Calculated properties

r2SCAN run on RuSi (Pm-3m), in biaxial tension in (110), equal strains in the plane, free along its normal (remark: run without spin, though a magnetic state lies lower at the highest stress) finished: lowest vibrational frequency of a small supercell biaxially strained by 4% (rigid translations removed, imaginary shown as negative) = 2.73 THz